DFT-r2SCAN run on InGaZnO4 in the amorphous state, In atom (bonded to 5 O and 1 H; to 6 O without the defect; 2.07 Å from the defect) at an O vacancy holding one H (charge +1; as H on metal; the missing O was bonded to 1 In and 3 Zn; nearest metals Zn at 1.8 Å, Zn at 2.0 Å, In at 2.2 Å, Zn at 2.6 Å and Ga at 3.3 Å) (remark: such values missed their lab check, which had only other elements; a learned potential made the glass) finished: quadrupole coupling constant C_Q of ¹¹⁵In = 174 MHz, η (EFG) = 0.44